formula; space group; case; functional; remark; result
boron arsenide; F-43m; in shear on (111) along [-1-12], other stresses relaxed; HSE06 on r2SCAN geometries; "the same calculation in r2SCAN missed its lab check; a rough estimate, from a coarse k-mesh"; ideal shear strength (estimated at r2SCAN's peak strain) 33.4 GPa
carbon; Fd-3m; in shear on (110) along [001], other stresses relaxed; HSE06 on r2SCAN geometries; the same calculation in r2SCAN missed its lab check; ideal shear strength (estimated at r2SCAN's peak strain) 101.6 GPa
silicon; Fd-3m; in shear on (110) along [001], other stresses relaxed; HSE06 on r2SCAN geometries; the same calculation in r2SCAN missed its lab check; ideal shear strength (estimated at r2SCAN's peak strain) 19.3 GPa
lithium tantalate; R3c; LiNbO3-type structure, in shear on (11-20) along [1-100], other stresses relaxed; RPBE; "the same calculation in r2SCAN missed its lab check; in r2SCAN an instability sets in before the peak"; ideal shear strength (first peak of the true stress) 6.87 GPa
AlN; P63mc; ordered alloy with Y on 1 of 6 Al sites, wurtzite structure, neutral Al5YN6 cell of symmetry P31m, in shear on (10-10) along [-12-10], other stresses relaxed; RPBE; "not checked against measurements; earlier instabilities weren't tested"; "ideal shear strength (first peak of the true stress) 14.1 GPa; engineering shear strain at the peak stress 28 %; change in the ideal shear strength from the pure host's -21.7 %"
zinc oxide; P6_3mc; wurtzite structure, in shear on (11-20) along [0001], other stresses relaxed; HSE06 on r2SCAN geometries; "the same calculation in r2SCAN missed its lab check; in r2SCAN an instability sets in before the peak"; ideal shear strength (estimated at r2SCAN's peak strain) 11.7 GPa
lithium niobate; R3c; LiNbO3-type structure, in shear on (11-20) along [1-100], other stresses relaxed; DFT (r2SCAN); this method missed its lab check; "ideal shear strength (first peak of the true stress) 9.11 GPa; ratio of the ideal strength to the shear modulus 0.128"
gallium arsenide; F-43m; ordered alloy formed by replacing 1 out of every 8 Ga atoms with B, neutral Ga7BAs8 cell of symmetry F-43m, in shear on (111) along [11-2], other stresses relaxed; HSE06 on r2SCAN geometries; "not checked against measurements; a rough estimate, from a coarse k-mesh; earlier instabilities weren't tested"; ideal shear strength (estimated at r2SCAN's peak strain) 7.09 GPa
gallium nitride; P6_3mc; wurtzite structure, in shear on (0001) along [1-100], other stresses relaxed; DFT (r2SCAN); this method missed its lab check; "ideal shear strength (first peak of the true stress) 21.4 GPa; ratio of the ideal strength to the shear modulus 0.221"
indium phosphide; F-43m; in shear on (111) along [11-2], other stresses relaxed; DFT (PBEsol); the same calculation in r2SCAN missed its lab check; ideal shear strength (first peak of the true stress) 3.98 GPa
Pd; Fm-3m; in shear on (111) along [1-10], other stresses relaxed; RPBE; the same calculation in r2SCAN missed its lab check; ideal shear strength (first peak of the true stress) 2.00 GPa
zirconium dioxide; P4_2/nmc; tetragonal structure, in shear on (010) along [100], other stresses relaxed; RPBE; "the same calculation in r2SCAN missed its lab check; in r2SCAN an instability sets in before the peak"; ideal shear strength (first peak of the true stress) 15.5 GPa
nickel monoaluminide; Pm-3m; in shear on (110) along [001], other stresses relaxed; DFT (r2SCAN); "this method missed its lab check; in r2SCAN an instability sets in before the peak"; "ideal shear strength (first peak of the true stress) 18.7 GPa; ratio of the ideal strength to the shear modulus 0.141"
TiN; Fm-3m; in shear on (111) along [-1-12], other stresses relaxed; DFT (r2SCAN); "this method missed its lab check; in r2SCAN an instability sets in before the peak"; "ideal shear strength (first peak of the true stress) 31.0 GPa; ratio of the ideal strength to the shear modulus 0.139"
hafnia; P2_1/c; baddeleyite structure, axes a < b < c, β = 100°, in shear on (011) along [-100], other stresses relaxed; DFT (PBEsol); "the same calculation in r2SCAN missed its lab check; the functionals may not fail in the same way"; ideal shear strength (first peak of the true stress) 16.8 GPa
nickel monosilicide; Pnma; MnP-type structure, axes b < a < c, in shear on (001) along [010], other stresses relaxed; DFT (r2SCAN); "this method missed its lab check; not well converged with the k-mesh, so an early peak may not be real"; "ideal shear strength (first peak of the true stress) 8.81 GPa; ratio of the ideal strength to the shear modulus 0.073"
CdTe; F-43m; in shear on (111) along [1-10], other stresses relaxed; DFT (r2SCAN); this method missed its lab check; "ideal shear strength (first peak of the true stress) 2.19 GPa; ratio of the ideal strength to the shear modulus 0.208"
copper; Fm-3m; in shear on (111) along [-1-12], other stresses relaxed; RPBE; "the same calculation in r2SCAN missed its lab check; in r2SCAN an instability sets in before the peak"; ideal shear strength (first peak of the true stress) 8.16 GPa
tungsten disilicide; I4/mmm; C11b structure, under a constant hydrostatic tension of 2 GPa, in shear on (110) along [1-11], other stresses relaxed, stress and strain counted from the hydrostatic state; DFT (PBEsol); not checked against measurements; "ideal shear strength (first peak of the true stress) 27.8 GPa; engineering shear strain at the peak stress 24.5 %"
cerium dioxide; Fm-3m; fluorite-type structure, in shear on (001) along [110], other stresses relaxed; HSE06 on r2SCAN geometries; "the same calculation in r2SCAN missed its lab check; in r2SCAN an instability sets in before the peak"; ideal shear strength (estimated at r2SCAN's peak strain) 10.3 GPa
Pt; Fm-3m; in shear on (110) along [001], other stresses relaxed; DFT (r2SCAN); "this method missed its lab check; a lower, probably false magnetic state was set aside; sensitive to the electronic smearing; in r2SCAN an instability sets in before the peak"; "ideal shear strength (first peak of the true stress) 5.06 GPa; ratio of the ideal strength to the shear modulus 0.098"
silicon carbide; P6_3mc; 4H polytype, in shear on (0001) along [2-1-10], other stresses relaxed; DFT (r2SCAN); this method missed its lab check; "ideal shear strength (first peak of the true stress) 35.3 GPa; ratio of the ideal strength to the shear modulus 0.204"
Al2O3; R-3c; corundum-type structure, in shear on (01-12) along [0-111], other stresses relaxed; RPBE; the same calculation in r2SCAN missed its lab check; ideal shear strength (first peak of the true stress) 23.1 GPa